{"compound": "Ta4Co3Ir3Al6", "space_group": "C2", "method": "PET-OMat-S (machine-learned potential)", "lowest optical phonon at the zone centre (negative if imaginary) [cm⁻¹]": 53.13}
{"compound": "orthorhombic Fe8Co3Pt2Ni3", "space_group": "No. 38", "method": "EAM (force field)", "lowest optical phonon at the zone centre (negative if imaginary) [cm⁻¹]": 57.40}
{"compound": "Rb2TaBr6", "space_group": "Fm-3m", "method": "BEEF-vdW", "lowest optical phonon at the zone centre (negative if imaginary) [cm⁻¹]": 20.42}
{"compound": "tetragonal AgYF4", "space_group": "No. 123", "method": "PBEsol", "lowest optical phonon at the zone centre (negative if imaginary) [cm⁻¹]": 79.85, "onset of strong absorption (10 per μm) [eV]": 5.647, "reflectance at 589 nm [%]": 6.367, "refractive index at 589 nm": 1.675, "extinction coefficient at 589 nm": 0.000, "refractive index at 193 nm": 1.881}
{"compound": "CoPd2", "space_group": "Pnma", "method": "EAM (force field)", "lowest optical phonon at the zone centre (negative if imaginary) [cm⁻¹]": 63.05}
{"compound": "titanium disulfide (TiS2)", "system": "isolated sheet, biaxial strain ε∥ = +2%", "method": "GFN1-xTB (tight binding)", "lowest optical phonon at the zone centre (negative if imaginary) [cm⁻¹]": 182.2}
{"compound": "CsZn4P2As", "space_group": "P4/mmm", "method": "PET-OMat-S (machine-learned potential)", "lowest optical phonon at the zone centre (negative if imaginary) [cm⁻¹]": 36.68}
{"compound": "tetragonal Ba2Mg2Sb2O", "space_group": "No. 139", "method": "N12", "lowest optical phonon at the zone centre (negative if imaginary) [cm⁻¹]": -114.7}
{"compound": "HfGeO4", "space_group": "Cmmm", "method": "SevenNet-0+D3(BJ) (machine-learned potential)", "lowest optical phonon at the zone centre (negative if imaginary) [cm⁻¹]": 129.3}
{"compound": "orthorhombic Sn2GeSi5", "space_group": "No. 35", "method": "GFN1-xTB (tight binding)", "lowest optical phonon at the zone centre (negative if imaginary) [cm⁻¹]": 50.77}
{"compound": "tetragonal HfZrAg", "space_group": "No. 107", "method": "PBEsol", "lowest optical phonon at the zone centre (negative if imaginary) [cm⁻¹]": 111.9}
{"compound": "In2SnO", "space_group": "P63/mmc", "method": "PBEsol", "lowest optical phonon at the zone centre (negative if imaginary) [cm⁻¹]": -111.9}